CsGdZnSe3 (cesium gadolinium zinc selenide) [Cmcm], Gd-155 Mossbauer data | r²SCAN+rVV10 | δ(Gd) relative to the SmPd3 source 0.51 mm/s | signed quadrupole coupling constant (QCC) of Gd 2.53 mm/s | Vzz at the Gd nucleus 5.75 ×10²¹ V/m² | EFG asymmetry (Gd) 0.27
MnGdGe2O7 [Cmme], Gd-155 Mossbauer data | r2SCAN | δ(Gd) relative to the SmPd3 source 0.55 mm/s | signed quadrupole coupling constant (QCC) of Gd 7.84 mm/s | Vzz at the Gd nucleus 17.8 ×10²¹ V/m² | EFG asymmetry (Gd) 0.57
Gd-Mn-Al compound GdMn4Al8 [I4/mmm], Gd-155 Mossbauer data | r2SCAN | δ(Gd) relative to the SmPd3 source 0.47 mm/s | signed quadrupole coupling constant (QCC) of Gd 4.25 mm/s | Vzz at the Gd nucleus 9.66 ×10²¹ V/m² | EFG asymmetry (Gd) 0.00
LiGdW2O8 [P2/c], 155Gd Mössbauer spectrum | r2SCAN | δ(Gd) relative to the SmPd3 source 0.54 mm/s | signed quadrupole coupling constant (QCC) of Gd 6.16 mm/s | Vzz at the Gd nucleus 14.0 ×10²¹ V/m² | EFG asymmetry (Gd) 0.87
YGdSe2F2 [P4mm], Gd-155 Mossbauer data | r2SCAN | δ(Gd) relative to the SmPd3 source 0.62 mm/s | signed quadrupole coupling constant (QCC) of Gd 2.78 mm/s | Vzz at the Gd nucleus 6.31 ×10²¹ V/m² | EFG asymmetry (Gd) 0.00
GdTe2 [P4/nmm], 155Gd Mössbauer spectrum | r²SCAN+rVV10 | δ(Gd) relative to the SmPd3 source 0.67 mm/s | signed quadrupole coupling constant (QCC) of Gd -2.13 mm/s | Vzz at the Gd nucleus -4.84 ×10²¹ V/m² | EFG asymmetry (Gd) 0.01
Gd2CF2 [P-3m1], Gd-155 Mossbauer data | r2SCAN | δ(Gd) relative to the SmPd3 source 0.47 mm/s | signed quadrupole coupling constant (QCC) of Gd 2.09 mm/s | Vzz at the Gd nucleus 4.74 ×10²¹ V/m² | EFG asymmetry (Gd) 0.07
RbGd(SO4)2·H2O [P21/c], 155Gd Mössbauer spectrum | r2SCAN | δ(Gd) relative to the SmPd3 source 0.61 mm/s | signed quadrupole coupling constant (QCC) of Gd -1.80 mm/s | Vzz at the Gd nucleus -4.08 ×10²¹ V/m² | EFG asymmetry (Gd) 0.88